Formula & Space group & Functional & Result & experiment \\
\hline
LuAgSe$_{2}$ & P$\bar{3}$m1 & HSE06 & calculated band gap 2.0 eV & - \\
YGa$_{3}$Al$_{2}$ & C2/c & r²SCAN & states at the Fermi level 0.25 per eV per atom & - \\
CoTi$_{3}$S$_{6}$ & P$\bar{3}$1c & HSE06 & calculated band gap 0.0 eV & Co0.3333TiS2 (alloy): band gap = 0 eV (a metal, no gap) \\
CsS$_{2}$O$_{4}$ & P2$_{1}$/c & r²SCAN & distance to the next valence band 0.00 eV & - \\
ZnCrN$_{2}$ & Pna2$_{1}$ & r²SCAN & bulk modulus 181 GPa & - \\
TlCu$_{4}$Se$_{3}$ & P4/mmm & r²SCAN & bulk modulus 51 GPa & - \\
Ni8Si2As & Immm & r²SCAN & interband ε2 (3 eV) 9.4; interband ε2 (5 eV) 7.4 & - \\
Ca$_{2}$Pd$_{4}$AuSn$_{3}$ & P$\bar{4}$m2 & r²SCAN & absorption of a small sphere in water (400 to 700 nm) 32 μm²/μm³; absorption of a small sphere in water (700 to 1350 nm) 4.3 μm²/μm³ & - \\
Li4MnW3O12 & P2 & r2SCAN+U & sizes of spin moments (with spin-orbit coupling, Mn) 4.13 μB & - \\
La2AuSn & Amm2 & r²SCAN & unscreened plasma energy of free electrons 2.44 eV; least unscreened plasma energy over polarisations 1.83 eV; lowest plasmon 12.09 eV; sunlight absorbed by an opaque piece 50 %; daylight through a 10 nm film 29 %; width of hyperbolic range 0.00 eV & - \\
NiAgIn & Cmcm & r²SCAN & wavelength (dip in reflectance) 580 nm; reflectance (dip in reflectance) 47 % & - \\
NpPuO$_{6}$ & P$\bar{1}$ & r2SCAN+rVV10 & formation energy -2.8 eV/atom & - \\